crystal & system & functional & remark & O 1s binding energy shift in the initial-state approximation, relative to the O mean in the pristine film [eV] & ΔE$_{B}$(O 1s, initial state) with respect to the same site in the defect-free cell [eV] \\
\hline
a-InGaZnO$_{4}$ cooled at a rate of 3 × 10¹² K/s & O atom (bonded to 2 In and 2 Zn; 3.31 Å from the defect) at interstitial H (charge -1; as H on metal; nearest metals Ga at 1.6 Å, In at 2.1 Å, Zn at 2.6 Å, Zn at 3.2 Å and Zn at 3.3 Å) & DFT-r2SCAN & not checked against measurements; a learned potential made the glass; usually not the lowest form at this charge; includes a lasting rearrangement of the glass; without the cell's charged background, about 0.2 eV higher per unit of positive charge; with the core hole its sign may differ & 0.12 & 0.20 \\